formula, space group, case, method, remark, conduction-band effective mass [m₀]
trigonal Al2Bi2Rb2O7, #164, -, DFT-LDA, -, 0.74
rhombohedral ZnMgSe2, #160, -, RPBE, -, 0.15
InGa2Al2P5, R3m, -, GGA-PBEsol, doubtful, 0.36
monoclinic W3S5Te, #8, "2D sheet, 2-layer slab", revPBE, doubtful, 0.42
CdAlGaS4, I-4, -, PBEsol+D3(BJ), -, 0.24
La4Hf3TiO14, R-3m, -, GGA-PBEsol, -, 2.22
ScGaBi2O6, R3, -, GGA-PBE, -, 0.63
rhombohedral GaInS2, #160, -, SCAN, -, 0.19
rhombohedral WS2, -, -, GGA-PBE, -, 0.58
monoclinic GaTe, -, "2D sheet, 2-layer slab", r²SCAN+D3(BJ), -, 0.26
monoclinic NbYO4, #4, -, GGA-PBE, -, 1.48
monoclinic Ge2BiSb3Te8, #6, -, rev-vdW-DF2, doubtful: the gap is so narrow that the bands may be inverted, 0.11